First-principles data

| formula | symmetry | case | theory | remark | mean atomic volume [Å^3/atom] |
|---|---|---|---|---|---|
| NiCo3Pt | #160 | ε_[010] = -1.5%, uniaxial | HSE | doubtful: the cell isn't fully relaxed | 13 |
| EuZnIn | Imm2 | +0.8% biaxial strain in the (001) plane | GGA-PBEsol | - | 24 |
| In2Ag3 | #70 | - | PET-OMat-S (machine-learned potential) | - | 21 |
| InRuO4 | #14 | +3% (001) biaxial strain | r²SCAN | - | 12 |
| MgZn2HgS4 | I-4 | - | HSE | - | 22 |
| Be2Cd3Te5 | #160 | - | r²SCAN | - | 30 |
| HfMg2GeO6 | #146 | ε_[0001] = +2.4%, uniaxial | r²SCAN | - | 11 |
| BaGe2O5 | #12 | - | r²SCAN | - | 12 |